## rhombohedral Mn4V3Si in #166
r²SCAN results
remark: doubtful
lattice constant a: 4.015 Å
lattice constant c: 19.88 Å

## Si4C3Ge in Pm
r²SCAN results
lattice constant a: 6.633 Å
lattice constant b: 3.223 Å
lattice constant c: 9.821 Å
density: 3.695 g/cm³
mean distance to the nearest neighbour: 1.955 Å
β of the conventional cell: 108.9 °

## tetragonal AlW6Ta in #123, Si_Al defect, site fraction 1/4
r²SCAN results
lattice constant a: 4.480 Å
lattice constant c: 6.349 Å
mean distance from the doped site to its 8 nearest neighbours: 2.728 Å
change in volume per atom: -0.441 %

## tetragonal NiIr4 in #87
r²SCAN results
lattice constant a: 5.999 Å
lattice constant c: 3.789 Å
density: 20.16 g/cm³
mean distance to the nearest neighbour: 2.665 Å
mean distance from Ni to its 12 nearest neighbours: 2.677 Å

## monoclinic VTi3O6 in #6, Mn_Ti defect (site 2 of 3), site fraction 1/9
PBEsol results
lattice constant a: 4.941 Å
lattice constant b: 2.941 Å
lattice constant c: 7.393 Å
mean distance from the doped site to its 6 nearest neighbours: 2.155 Å
change in volume per atom: 0.999 %

## Zr5Ru6Al in Immm
r²SCAN results
lattice constant a: 4.539 Å
lattice constant b: 6.455 Å
lattice constant c: 13.66 Å

## orthorhombic MgCa2O3 in #71, P_O defect (site 2 of 2), site fraction 1/15
HSE06 results
lattice constant a: 3.323 Å
lattice constant b: 4.876 Å
lattice constant c: 9.789 Å
mean distance from the doped site to its 6 nearest neighbours: 2.640 Å
change in volume per atom: 6.978 %

## tetragonal NiTi2Si2 in #127
r²SCAN results
lattice constant a: 5.964 Å
lattice constant c: 3.861 Å
density: 5.093 g/cm³
mean distance to the nearest neighbour: 2.398 Å
mean distance from Ti to its 15 nearest neighbours: 2.858 Å